Compound & Case & Theory & Remark & Result \\
\hline
hydroxylated (101) surface of α-cristobalite SiO$_2$, 4.9 OH nm⁻², all single silanols & reaction O-Ni(acac)* + N2H4 → O-Ni(NHNH2)* + Hacac (co-reactant's ligand exchange; following O-H* + Ni(acac)2 → O-Ni(acac)* + Hacac; the grafted Ni is bonded to one O and one OH of the surface), in-plane supercell area 1.63 nm² & transition-state theory on RPBE//r2SCAN+rVV10 & r2SCAN+rVV10 missed its lab check on barriers; a spin crossing wasn't calculated; this method's largest rise lies between other states & log10 of the reaction rate per free site in s⁻¹ from the gas at 1 Torr and 100 °C -0.9; log10 of the reaction rate per free site in s⁻¹ from the gas at 1 Torr and 200 °C -0.6; log10 of the reaction rate per free site in s⁻¹ from the gas at 1 Torr and 300 °C -0.4; log10 of the reaction rate per free site in s⁻¹ from the gas at 1 Torr and 400 °C -0.2; log10 k (s⁻¹) for barrier crossing from the adsorbed state, 100 °C 1.0; log10 k (s⁻¹) for barrier crossing from the adsorbed state, 200 °C 3.6 \\
β-Si$_3$N$_4$(0001) (NH$_2$: 6.0/nm², NH: 6.0/nm²) & reaction N-H* + BMe3 → N-BMe2* + CH4 (first ligand exchange), A$_{cell}$ = 1.50 nm² & transition-state theory on rev-vdW-DF2//r2SCAN+rVV10 & r2SCAN+rVV10 missed its lab check on barriers & log10 of the reaction rate per free site (s⁻¹) from the gas phase at 1 Torr and 100 °C -9.3; log10 of the reaction rate per free site (s⁻¹) from the gas phase at 1 Torr and 200 °C -7.5; log10 of the reaction rate per free site (s⁻¹) from the gas phase at 1 Torr and 300 °C -6.3; log10 of the reaction rate per free site (s⁻¹) from the gas phase at 1 Torr and 400 °C -5.4; log10 k for the surface reaction of the adsorbed reactant (k in s⁻¹, 100 °C) -5.1; log10 k for the surface reaction of the adsorbed reactant (k in s⁻¹, 200 °C) -1.2 \\
H-covered Si(001)-2×1 & reaction GeH3SiH3(g) + H* → SiH3* + GeH4(g) (exchange with a surface group; the molecule's Si atom gives one of its own H atoms to the leaving group, and takes the surface's) at a surface Si atom, 2.36 nm² cell & transition-state theory on rev-vdW-DF2//r2SCAN+rVV10 & not checked against measurements; a lower path may exist & log10 of the reaction rate per free site (s⁻¹) from the gas phase at 1 Torr and 400 °C -9.2; log10 of the reaction rate per free site (s⁻¹) from the gas phase at 1 Torr and 600 °C -6.4; log10 of the reaction rate per free site (s⁻¹) from the gas phase at 1 Torr and 800 °C -4.7; log10 of the reaction rate per free site (s⁻¹) from the gas phase at 1 Torr and 1000 °C -3.4; log10 k for the surface reaction of the adsorbed reactant (k in s⁻¹, 400 °C) -0.8; log10 k for the surface reaction of the adsorbed reactant (k in s⁻¹, 600 °C) 2.4 \\
Ge(111), with one H on each top Ge atom & etch step (*Ge)3GeBr + H2O(g) → (*Ge)2GeBr(OH) + *GeH (H2O breaking the Ge-Ge back bond), 1.25 nm² cell & transition-state theory on RPBE//r2SCAN+rVV10 & r2SCAN+rVV10 missed its lab check on barriers & log10 of the reaction rate per free site (s⁻¹) from the gas at 1 Torr and 25 °C -38.8; log10 of the reaction rate per free site (s⁻¹) from the gas at 1 Torr and 250 °C -21.2; log10 of the reaction rate per free site (s⁻¹) from the gas at 1 Torr and 600 °C -11.6 \\